Calculations on Cu2MnSiSe4 [I-42m] with LDA yield an elastic constant C44 of 33.86 GPa, a largest spin moment on one atom of 4.521 μB, a Poisson's ratio (Hill average) of 0.351, a longitudinal speed of sound in a polycrystal of 4.599 km/s, a transverse speed of sound in a polycrystal of 2.204 km/s and an elastic Debye temperature of 269.0 K. Calculations on Cs2HgSnTe4 [I-42m] with PET-OMAD-S (machine-learned potential) yield an elastic constant C44 of 6.55 GPa, a Poisson's ratio (Hill average) of 0.268, a longitudinal speed of sound in a polycrystal of 2.110 km/s, a transverse speed of sound in a polycrystal of 1.188 km/s and an elastic Debye temperature of 117.4 K. With SevenNet-l3i5 (machine-learned potential), we obtain for Nb2WMo4 [R3m] an elastic constant C44 of 44.58 GPa, a Poisson's ratio (Hill average) of 0.420, a longitudinal speed of sound in a polycrystal of 5.277 km/s, a transverse speed of sound in a polycrystal of 1.963 km/s and an elastic Debye temperature of 260.4 K. With MACE-MPA-0 (machine-learned potential), we obtain for MnIr8 [I4/mmm] an elastic constant C44 of 227.9 GPa, a Poisson's ratio (Hill average) of 0.261, a longitudinal speed of sound in a polycrystal of 5.496 km/s, a transverse speed of sound in a polycrystal of 3.127 km/s and an elastic Debye temperature of 426.9 K. With PET-MAD-S 1.6+D3(BJ) (machine-learned potential), we obtain for LiYOS [P4/nmm] an elastic constant C44 of 23.67 GPa, a Poisson's ratio (Hill average) of 0.259, a longitudinal speed of sound in a polycrystal of 5.768 km/s, a transverse speed of sound in a polycrystal of 3.290 km/s and an elastic Debye temperature of 437.4 K. With PET-OMat-S (machine-learned potential), we obtain for YMn2Zn [R3m] an elastic constant C44 of 36.37 GPa, a Poisson's ratio (Hill average) of 0.260, a longitudinal speed of sound in a polycrystal of 4.608 km/s, a transverse speed of sound in a polycrystal of 2.624 km/s and an elastic Debye temperature of 327.8 K. Calculations on Ba2Au [R-3m] with PET-OMAD-S (machine-learned potential) yield an elastic constant C44 of 7.02 GPa, a Poisson's ratio (Hill average) of 0.295, a longitudinal speed of sound in a polycrystal of 1.906 km/s, a transverse speed of sound in a polycrystal of 1.028 km/s and an elastic Debye temperature of 95.35 K. With MACE-MPA-0 (machine-learned potential), we obtain for Ir2GaAl [P4/mmm] an elastic constant C44 of 105.6 GPa, a Poisson's ratio (Hill average) of 0.357, a longitudinal speed of sound in a polycrystal of 5.021 km/s, a transverse speed of sound in a polycrystal of 2.366 km/s and an elastic Debye temperature of 329.6 K.